Within HSE06, Hf on Ga's site in Ga3AlP4 (P-43m) (an ordered alloy) is found to have a distance from the Hf atom to its nearest neighbour, P (charge +1) of 2.51 Å and a displacement of the Hf atom from the lattice site (charge +1) of 0.02 Å.